DFT results

| Compound | Symmetry | Functional | Remark | Magnetic moment [Bohr magnetons per atom] |
|---|---|---|---|---|
| ilmenite LiNbO3 | - | HSEsol | - | 0.00 |
| monoclinic Cr2 O14 Sb1 Ta1 Y4 | C2/m | r2SCAN+U | the magnetic order is undecided | 0.27 |
| monoclinic Ge1 O6 V2 | C2/m | r2SCAN+U | - | 0.00 |
| hexagonal N2 Si1 | P-6m2 | r²SCAN | - | 0.00 |
| LiPbZrVO6 | R3 | r²SCAN | - | 0.00 |
| tetragonal calcium manganese germanide Ca8MnGe | P4/nmm | r²SCAN | - | 0.00 |
| elpasolite K2NaCoF6 | - | r2SCAN+rVV10 | - | 0.00 |
| hexagonal tungsten sulfide WS2 | P-62c | HSE06+D3 | - | 0.00 |
| monoclinic S2 Sc5 Se4 | C2/m | r²SCAN | - | 0.00 |
| cubic lithium copper phosphide Li2CuP | F-43m | r2SCAN+rVV10 | - | 0.00 |
| monoclinic magnesium manganese niobium oxide Mg2MnNb2O8 | C2/c | r2SCAN+U | - | 0.00 |
| orthorhombic AcBi2 intermetallic | Cmce | r2SCAN+rVV10 | - | 0.00 |